Calculated properties

At the RPBE level, Sb at the Σ5 (310)[001] symmetric tilt grain boundary in bcc Mo (one solute atom per 0.78 nm²) (remark: the same calculation in r2SCAN missed its lab check) shows a solute binding energy at the most stable site relative to a substitutional site in bulk Mo, negative if bound of -0.83 eV.

At the r2SCAN level, Co at the coincidence boundary between Mo (110) and TiN (001) (solute occupying an Mo site 1.0 Å from the interface plane, one per 0.84 nm², surface cells matched 12:10, rotated by 26.2°, TiN strained -1.9% and -4.1%) (remark: not checked against measurements; an idealized interface, with no sites tried inside the TiN) shows a solute segregation energy, referenced to a substitutional site in bulk Mo (negative values favour segregation) of -0.36 eV.